First-principles data

We ran r²SCAN shifted to the HSE06 gap on Na2Ge2S5 (Cmcm) and found that its n (E ∥ a, λ = 589 nm) is 2.25, its index of refraction for b-polarized light (589 nm) is 2.20 and its refractive index along the c axis at 589 nm is 2.19.

When triclinic C8H15N5O8 (P-1) is calculated with r²SCAN+rVV10 shifted to the HSE06 gap, the real part of the refractive index at 589 nm with the electric field 31° off the b axis is 1.48, the real part of the refractive index at 589 nm with the electric field 41° off the a axis is 1.71 and the principal index of refraction at λ = 589 nm with vibration direction 26° from c is 1.76.

We ran r²SCAN shifted to the HSE06 gap on hexagonal B6BaEu6H2O26Si3 (P6mm) and found that its refractive index for 589 nm light polarised normal to the c axis is 1.91 and its refractive index along the c axis at 589 nm is 1.79.

When KCrSnS4 (Pm) is calculated with r²SCAN shifted to the HSE06 gap, the RI (λ = 589 nm, ⊥ ab plane) is 2.33, the index of refraction for b-polarized light (589 nm) is 2.73 and the n (E ∥ a, λ = 589 nm) is 2.76.

When K2InNpCl6 (C2/m) is calculated with r²SCAN+rVV10 shifted to the HSE06 gap, the index of refraction for b-polarized light (589 nm) is 1.72, the n(589 nm) nearly ⊥ ab is 1.73 and the real part of the refractive index at 589 nm with the electric field 10° off the a axis is 1.74.

When monoclinic B6Ba3F2O11 (P21) is calculated with r²SCAN shifted to the HSE06 gap, the principal index of refraction at λ = 589 nm with vibration direction 25° from c is 1.63, the index of refraction for b-polarized light (589 nm) is 1.67 and the real part of the refractive index at 589 nm with the electric field 37° off the a axis is 1.67.

When Cs2TeS3 (P21/c) is calculated with r²SCAN+rVV10 shifted to the HSE06 gap, the n(589 nm) nearly ⊥ bc is 2.07, the principal index of refraction at λ = 589 nm with vibration direction 4° from c is 2.15 and the index of refraction for b-polarized light (589 nm) is 2.20.

When triclinic C8H2O3Br2 (P-1) is calculated with r²SCAN+rVV10 shifted to the HSE06 gap, the real part of the refractive index at 589 nm with the electric field 24° off the b axis is 1.56, the real part of the refractive index at 589 nm with the electric field 43° off the a axis is 2.11 and the principal index of refraction at λ = 589 nm with vibration direction 54° from c is 2.23.

When C30H34 (P-1) is calculated with r²SCAN+rVV10 shifted to the HSE06 gap, the real part of the refractive index at 589 nm with the electric field 34° off the a axis is 1.59, the principal index of refraction at λ = 589 nm with vibration direction 29° from c is 2.01 and the real part of the refractive index at 589 nm with the electric field 21° off the b axis is 2.39.

When triclinic C13H11NO3S (P-1) is calculated with r²SCAN+rVV10 shifted to the HSE06 gap, the principal index of refraction at λ = 589 nm with vibration direction 26° from c is 1.72, the real part of the refractive index at 589 nm with the electric field 44° off the a axis is 1.83 and the real part of the refractive index at 589 nm with the electric field 29° off the b axis is 1.97.

When monoclinic manganese gallium oxide Mn3Ga2O8 (C2/m) is calculated with r²SCAN+U shifted to the HSE06 gap, the real part of the refractive index at 589 nm with the electric field 38° off the a axis is 2.12, the principal index of refraction at λ = 589 nm with vibration direction 40° from c is 2.25 and the real part of the refractive index at 589 nm with the electric field 23° off the b axis is 2.26.

When trigonal CoO6PdTe (P-31c) is calculated with r²SCAN+U shifted to the HSE06 gap, the refractive index for 589 nm light polarised normal to the c axis is 2.66 and the refractive index along the c axis at 589 nm is 2.35.

We ran r²SCAN+rVV10 shifted to the HSE06 gap on LiBaLaBr6 (P-31c) and found that its refractive index for 589 nm light polarised normal to the c axis is 1.81 and its refractive index along the c axis at 589 nm is 1.79.

When triclinic AlCr3FeMgO8 (P1) is calculated with r²SCAN+U shifted to the HSE06 gap, the principal index of refraction at λ = 589 nm with vibration direction 30° from c is 2.05, the real part of the refractive index at 589 nm with the electric field 31° off the b axis is 2.09 and the real part of the refractive index at 589 nm with the electric field 33° off the a axis is 2.09.

When trigonal potassium sodium hafnium fluoride KNaHfF6 (P-31c) is calculated with r²SCAN shifted to the HSE06 gap, the refractive index for 589 nm light polarised normal to the c axis is 1.39 and the refractive index along the c axis at 589 nm is 1.38.

We ran r²SCAN+rVV10 shifted to the HSE06 gap on Sm3CBr5 (P-1) and found that its real part of the refractive index at 589 nm with the electric field 3° off the b axis is 1.97, its n(589 nm) nearly ⊥ bc is 2.60 and its principal index of refraction at λ = 589 nm with vibration direction 22° from c is 3.72.

When monoclinic C3H6N4O5 (P21/c) is calculated with r²SCAN+rVV10 shifted to the HSE06 gap, the principal index of refraction at λ = 589 nm with vibration direction 37° from c is 1.67, the index of refraction for b-polarized light (589 nm) is 1.71 and the real part of the refractive index at 589 nm with the electric field 13° off the a axis is 1.77.

When orthorhombic barium aluminum selenide BaAl4Se7 (Pmn21) is calculated with r²SCAN+rVV10 shifted to the HSE06 gap, the n (E ∥ a, λ = 589 nm) is 2.49, the index of refraction for b-polarized light (589 nm) is 2.46 and the refractive index along the c axis at 589 nm is 2.45.

We ran r²SCAN shifted to the HSE06 gap on monoclinic potassium chromium sulfide KCr5S8 (C2/m) and found that its real part of the refractive index at 589 nm with the electric field 32° off the a axis is 3.26, its principal index of refraction at λ = 589 nm with vibration direction 47° from c is 3.31 and its index of refraction for b-polarized light (589 nm) is 3.50.

When monoclinic indium aluminum antimonide InAl2Sb3 (Cc) is calculated with r²SCAN+rVV10 shifted to the HSE06 gap, the principal index of refraction at λ = 589 nm with vibration direction 28° from c is 4.04, the index of refraction for b-polarized light (589 nm) is 4.05 and the real part of the refractive index at 589 nm with the electric field 47° off the a axis is 4.09.

We ran r²SCAN+rVV10 shifted to the HSE06 gap on triclinic C15H12O7 (P-1) and found that its real part of the refractive index at 589 nm with the electric field 35° off the b axis is 1.57, its principal index of refraction at λ = 589 nm with vibration direction 15° from c is 1.80 and its n(589 nm) nearly ⊥ bc is 1.95.

We ran r²SCAN shifted to the HSE06 gap on tetragonal AGGS (I-4) and found that its refractive index for 589 nm light polarised normal to the c axis is 2.53 and its refractive index along the c axis at 589 nm is 2.47.

We ran r²SCAN+rVV10 shifted to the HSE06 gap on monoclinic thallium calcium protactinium telluride Tl2CaPaTe4 (P2/m) and found that its index of refraction for b-polarized light (589 nm) is 2.52, its real part of the refractive index at 589 nm with the electric field 29° off the a axis is 3.10 and its principal index of refraction at λ = 589 nm with vibration direction 11° from c is 3.26.

We ran r²SCAN+rVV10 shifted to the HSE06 gap on trigonal strontium scandium indium chloride SrScInCl6 (P-31c) and found that its refractive index for 589 nm light polarised normal to the c axis is 1.88 and its refractive index along the c axis at 589 nm is 1.86.